| Crystal | Space group | Case | Functional | Result |
|---|---|---|---|---|
| Nb2Mo3Co3 | Amm2 | - | PBE | D(E) averaged from about 0.2 eV below to about 0.2 eV above E_F 1.275 states/eV per atom |
| CuMnB8 | C2/m, #12 | - | PET-OMat-S (machine-learned potential) | min. optical phonon freq. at Γ (imag. as negative) 122.5 cm-1 |
| ScGaN2 | P4/mmm | on the lattice of ScAlN2 | LDA | Hill-averaged shear modulus G_H 176.9 GPa; Young's modulus E in the Hill approximation 438.2 GPa; elastic tensor component C11 536.1 GPa; elastic tensor component C12 140.0 GPa; elastic tensor component C13 165.2 GPa; elastic tensor component C33 502.6 GPa |
| Hf2CN | Pmmn, #59 | -2.4% biaxial strain in the (100) plane | r2SCAN | D(E) averaged from about 0.2 eV below to about 0.2 eV above E_F 0.198 states/eV per atom |